Relaxed structures from a DFT study of an SnS-type monolayer of SiGeSe2 (Si and Se above, Ge and Se below)

They can include metastable forms, forms that only their symmetry keeps from distorting, and reference structures, such as a clean host or a free molecule. Many lattices were held, and may come from another functional.

A free-standing sheet (1 Ge, 2 Se and 1 Si atoms), relaxed in r2SCAN+rVV10 with the lattice free:
4
Lattice="4.7655 0 0 0 3.6383 0 0 0 17" pbc="T T F"
Ge 2.944 1.819 7.21
Se 4.691 0 7.424
Se 2.208 1.819 9.644
Si 0.554 0 9.789

A free-standing sheet (1 Ge, 2 Se and 1 Si atoms), relaxed in r2SCAN+rVV10:
4
Lattice="4.7655 0 0 0 3.6383 0 0 0 17" pbc="T T F"
Se 0.217 0 7.274
Ge 2.599 1.819 7.394
Si 0.217 0 9.595
Se 2.599 1.819 9.806

A free-standing sheet (1 Ge, 2 Se and 1 Si atoms), relaxed in r2SCAN+rVV10:
4
Lattice="4.7655 0 0 0 3.6383 0 0 0 17" pbc="T T F"
Ge 2.944 1.819 7.191
Se 4.691 0 7.402
Se 2.208 1.819 9.625
Si 0.554 3.638 9.767

A free-standing sheet (1 Ge, 2 Se and 1 Si atoms), relaxed in r2SCAN+rVV10:
4
Lattice="4.7655 0 0 0 3.6383 0 0 0 17" pbc="T T F"
Ge 2.016 1.819 7.138
Se 0.252 0 7.439
Se 2.529 1.819 9.633
Si 0.835 0 9.859

A free-standing sheet (1 Ge, 2 Se and 1 Si atoms), relaxed in r2SCAN+rVV10:
4
Lattice="4.7655 0 0 0 3.6383 0 0 0 17" pbc="T T F"
Se 1.379 0 6.959
Ge 2.896 1.819 8.085
Si 0.054 0 8.908
Se 1.302 1.819 10.049

A free-standing sheet (1 Ge, 2 Se and 1 Si atoms), relaxed in r2SCAN+rVV10 with the lattice free:
4
Lattice="3.9716 0 0 0 3.9716 0 0 0 17" pbc="T T F"
Se 0.181 0 7.254
Ge 2.166 1.986 7.353
Si 0.181 0 9.644
Se 2.166 1.986 9.818

A free-standing sheet (1 Ge, 2 Se and 1 Si atoms), relaxed in r2SCAN+rVV10 with the lattice free:
4
Lattice="4.017 0.0199 0 0.0199 4.017 0 0 0 17" pbc="T T F"
Ge 2.301 2.119 7.323
Se 0.112 3.928 7.281
Si 0.309 0.127 9.673
Se 2.065 1.884 9.791

A free-standing sheet (1 Ge, 2 Se and 1 Si atoms), relaxed in r2SCAN+rVV10:
4
Lattice="4.7655 0 0 0 3.6383 0 0 0 17" pbc="T T F"
Se 0.217 3.557 7.289
Ge 2.599 1.911 7.389
Si 0.217 0.206 9.602
Se 2.599 1.603 9.789

A free-standing sheet (1 Ge, 2 Se and 1 Si atoms), relaxed in r2SCAN+rVV10 while held at one point of the path of reversal:
4
Lattice="4.7655 0 0 0 3.6383 0 0 0 17" pbc="T T F"
Ge 1.998 1.819 7.107
Se 0.246 0.001 7.437
Se 2.542 1.819 9.6
Si 0.845 3.637 9.85

A free-standing sheet (1 Ge, 2 Se and 1 Si atoms), relaxed in r2SCAN+rVV10:
4
Lattice="4.7655 0 0 0 3.6383 0 0 0 17" pbc="T T F"
Ge 2.254 1.819 7.21
Se 0.507 0 7.424
Se 2.991 1.819 9.644
Si 4.645 0 9.79

A free-standing sheet (1 Ge, 2 Se and 1 Si atoms), relaxed in r2SCAN with the lattice free:
4
Lattice="4.8654 0 0 0 3.6354 0 0 0 17" pbc="T T F"
Ge 3.027 1.818 7.19
Se 4.771 0 7.421
Se 2.234 1.818 9.612
Si 0.583 0 9.777

A free-standing sheet (1 Ge, 2 Se and 1 Si atoms), relaxed in r2SCAN:
4
Lattice="4.8654 0 0 0 3.6354 0 0 0 17" pbc="T T F"
Se 0.221 0 7.272
Ge 2.654 1.818 7.408
Si 0.221 0 9.58
Se 2.654 1.818 9.806

A free-standing sheet (1 Ge, 2 Se and 1 Si atoms), relaxed in r2SCAN:
4
Lattice="4.8654 0 0 0 3.6354 0 0 0 17" pbc="T T F"
Ge 3.027 1.818 7.185
Se 4.771 0 7.417
Se 2.234 1.818 9.608
Si 0.583 3.635 9.773

A free-standing sheet (1 Ge, 2 Se and 1 Si atoms), relaxed in r2SCAN:
4
Lattice="4.8654 0 0 0 3.6354 0 0 0 17" pbc="T T F"
Ge 2.035 1.818 7.132
Se 0.276 0 7.441
Se 2.564 1.818 9.63
Si 0.875 0 9.863

A free-standing sheet (1 Ge, 2 Se and 1 Si atoms), relaxed in r2SCAN:
4
Lattice="4.8654 0 0 0 3.6354 0 0 0 17" pbc="T T F"
Se 1.412 0 6.966
Ge 2.938 1.818 8.08
Si 0.074 0 8.911
Se 1.326 1.818 10.044

A free-standing sheet (1 Ge, 2 Se and 1 Si atoms), relaxed in r2SCAN with the lattice free:
4
Lattice="3.9869 0 0 0 3.9869 0 0 0 17" pbc="T T F"
Se 0.181 0 7.256
Ge 2.175 1.993 7.352
Si 0.181 0 9.643
Se 2.175 1.993 9.816

A free-standing sheet (1 Ge, 2 Se and 1 Si atoms), relaxed in r2SCAN with the lattice free:
4
Lattice="4.0393 0.0233 0 0.0233 4.0393 0 0 0 17" pbc="T T F"
Ge 2.322 2.139 7.32
Se 0.111 3.945 7.286
Si 0.316 0.134 9.675
Se 2.071 1.888 9.785

A free-standing sheet (1 Ge, 2 Se and 1 Si atoms), relaxed in r2SCAN:
4
Lattice="4.8654 0 0 0 3.6354 0 0 0 17" pbc="T T F"
Se 0.221 3.534 7.299
Ge 2.654 1.947 7.399
Si 0.221 0.241 9.593
Se 2.654 1.549 9.774

A free-standing sheet (1 Ge, 2 Se and 1 Si atoms), relaxed in r2SCAN while held at one point of the path of reversal:
4
Lattice="4.8654 0 0 0 3.6354 0 0 0 17" pbc="T T F"
Ge 2.012 1.818 7.102
Se 0.267 0.001 7.442
Se 2.581 1.818 9.595
Si 0.89 3.635 9.856

A free-standing sheet (1 Ge, 2 Se and 1 Si atoms), relaxed in r2SCAN:
4
Lattice="4.8654 0 0 0 3.6354 0 0 0 17" pbc="T T F"
Ge 2.28 1.818 7.206
Se 0.536 0 7.438
Se 3.074 1.818 9.628
Si 4.725 0 9.794

A free-standing sheet (1 Ge, 2 Se and 1 Si atoms), relaxed in PBEsol with the lattice free:
4
Lattice="4.0524 0 0 0 3.8755 0 0 0 17" pbc="T T F"
Se 0.073 0 7.23
Ge 2.333 1.938 7.33
Si 0.344 0 9.633
Se 2.039 1.938 9.807

A free-standing sheet (1 Ge, 2 Se and 1 Si atoms), relaxed in PBEsol:
4
Lattice="4.0524 0 0 0 3.8755 0 0 0 17" pbc="T T F"
Se 0.184 0 7.195
Ge 2.21 1.938 7.337
Si 0.184 0 9.589
Se 2.21 1.938 9.804

A free-standing sheet (1 Ge, 2 Se and 1 Si atoms), relaxed in PBEsol:
4
Lattice="4.0524 0 0 0 3.8755 0 0 0 17" pbc="T T F"
Se 0.073 0 7.212
Ge 2.332 1.938 7.311
Si 0.345 0 9.615
Se 2.039 1.938 9.788

A free-standing sheet (1 Ge, 2 Se and 1 Si atoms), relaxed in PBEsol:
4
Lattice="4.0524 0 0 0 3.8755 0 0 0 17" pbc="T T F"
Se 1.139 0 6.892
Ge 2.512 1.938 8.032
Si 4.05 0 8.961
Se 1.14 1.938 10.115

A free-standing sheet (1 Ge, 2 Se and 1 Si atoms), relaxed in PBEsol with the lattice free:
4
Lattice="3.9267 0 0 0 3.9267 0 0 0 17" pbc="T T F"
Se 0.178 0 7.19
Ge 2.142 1.963 7.336
Si 0.178 0 9.59
Se 2.142 1.963 9.81

A free-standing sheet (1 Ge, 2 Se and 1 Si atoms), relaxed in PBEsol with the lattice free:
4
Lattice="3.9475 0.0103 0 0.0103 3.9475 0 0 0 17" pbc="T T F"
Se 0.129 3.887 7.2
Ge 2.217 2.038 7.323
Si 0.275 0.096 9.603
Se 2.065 1.886 9.8

A free-standing sheet (1 Ge, 2 Se and 1 Si atoms), relaxed in PBEsol:
4
Lattice="4.0524 0 0 0 3.8755 0 0 0 17" pbc="T T F"
Se 0.184 3.797 7.202
Ge 2.21 2.013 7.326
Si 0.184 0.128 9.599
Se 2.21 1.813 9.798

A free-standing sheet (1 Ge, 2 Se and 1 Si atoms), relaxed in PBEsol while held at one point of the path of reversal:
4
Lattice="4.0524 0 0 0 3.8755 0 0 0 17" pbc="T T F"
Se 0.157 0 7.196
Ge 2.205 1.938 7.334
Si 0.253 0 9.592
Se 2.174 1.938 9.803

A free-standing sheet (1 Ge, 2 Se and 1 Si atoms), relaxed in PBEsol while held at one point of the path of reversal:
4
Lattice="4.0524 0 0 0 3.8755 0 0 0 17" pbc="T T F"
Se 0.184 3.797 7.223
Ge 2.211 2.013 7.347
Si 0.184 0.129 9.62
Se 2.21 1.813 9.819

A free-standing sheet (1 Ge, 2 Se and 1 Si atoms), relaxed in LDA with the lattice free:
4
Lattice="4.0103 0 0 0 3.8514 0 0 0 17" pbc="T T F"
Se 0.076 0 7.237
Ge 2.306 1.926 7.331
Si 0.334 0 9.633
Se 2.024 1.926 9.799

A free-standing sheet (1 Ge, 2 Se and 1 Si atoms), relaxed in LDA:
4
Lattice="4.0103 0 0 0 3.8514 0 0 0 17" pbc="T T F"
Se 0.182 0 7.204
Ge 2.187 1.926 7.336
Si 0.182 0 9.592
Se 2.187 1.926 9.795

A free-standing sheet (1 Ge, 2 Se and 1 Si atoms), relaxed in LDA:
4
Lattice="4.0103 0 0 0 3.8514 0 0 0 17" pbc="T T F"
Se 0.076 0 7.219
Ge 2.306 1.926 7.313
Si 0.334 0 9.615
Se 2.024 1.926 9.781

A free-standing sheet (1 Ge, 2 Se and 1 Si atoms), relaxed in LDA:
4
Lattice="4.0103 0 0 0 3.8514 0 0 0 17" pbc="T T F"
Se 1.122 0 6.903
Ge 2.495 1.926 8.033
Si 3.996 0 8.96
Se 1.136 1.926 10.105

A free-standing sheet (1 Ge, 2 Se and 1 Si atoms), relaxed in LDA with the lattice free:
4
Lattice="3.8989 0 0 0 3.8989 0 0 0 17" pbc="T T F"
Se 0.177 0 7.2
Ge 2.127 1.949 7.336
Si 0.177 0 9.592
Se 2.127 1.949 9.8

A free-standing sheet (1 Ge, 2 Se and 1 Si atoms), relaxed in LDA with the lattice free:
4
Lattice="3.9171 0.0087 0 0.0087 3.9171 0 0 0 17" pbc="T T F"
Se 0.128 3.858 7.209
Ge 2.199 2.022 7.323
Si 0.269 0.091 9.604
Se 2.051 1.873 9.792

A free-standing sheet (1 Ge, 2 Se and 1 Si atoms), relaxed in LDA:
4
Lattice="4.0103 0 0 0 3.8514 0 0 0 17" pbc="T T F"
Se 0.182 3.774 7.211
Ge 2.187 2.002 7.326
Si 0.182 0.122 9.602
Se 2.187 1.805 9.789

A free-standing sheet (1 Ge, 2 Se and 1 Si atoms), relaxed in LDA while held at one point of the path of reversal:
4
Lattice="4.0103 0 0 0 3.8514 0 0 0 17" pbc="T T F"
Se 0.155 0 7.206
Ge 2.189 1.926 7.334
Si 0.243 0 9.594
Se 2.153 1.926 9.794

A free-standing sheet (1 Ge, 2 Se and 1 Si atoms), relaxed in LDA while held at one point of the path of reversal:
4
Lattice="4.0103 0 0 0 3.8514 0 0 0 17" pbc="T T F"
Se 0.182 3.774 7.231
Ge 2.188 2.001 7.347
Si 0.182 0.122 9.622
Se 2.187 1.805 9.81

A free-standing sheet (4 Ge, 8 Se and 4 Si atoms), loosely relaxed in r2SCAN+rVV10:
16
Lattice="9.5311 0 0 0 7.2765 0 0 0 17" pbc="T T F"
Se 4.237 3.587 6.786
Se 9.004 7.234 6.767
Ge 7.827 2.418 7.11
Ge 3.087 6.031 7.107
Se 0.622 3.368 7.56
Se 5.407 6.99 7.576
Ge 1.584 1.045 8.03
Ge 6.363 4.678 8.08
Si 9.097 0.202 9.05
Si 4.329 3.836 9.069
Se 7.496 1.825 9.62
Se 2.727 5.461 9.62
Si 5.539 0.327 9.948
Si 0.764 3.962 9.932
Se 3.83 1.999 10.282
Se 8.581 5.64 10.258

A free-standing sheet (4 Ge, 8 Se and 4 Si atoms), loosely relaxed in r2SCAN+rVV10:
16
Lattice="9.5311 0 0 0 7.2765 0 0 0 17" pbc="T T F"
Se 8.865 0.055 6.828
Se 4.1 3.692 6.826
Ge 7.04 1.666 7.418
Ge 2.274 5.303 7.413
Se 0.623 3.397 7.83
Se 5.389 7.035 7.83
Ge 1.992 1.242 8.17
Ge 6.758 4.881 8.17
Si 9.337 0.257 9.066
Si 4.571 3.896 9.064
Se 7.79 1.867 9.919
Se 3.023 5.506 9.915
Se 3.546 2.047 10.183
Si 0.139 3.572 10.159
Se 8.312 5.685 10.183
Si 4.903 7.21 10.159
